Computed values

Mg2Y2LuIn (No. 164) (-1.5% equibiaxial strain in (0001)) was studied in BLYP, where its density of states within about 0.2 eV of the Fermi level equals 0.853 states/eV per atom, its energy relative to the unstrained cell equals 4.652 meV/atom and its mean in-plane stress, positive in tension equals -1.857 GPa.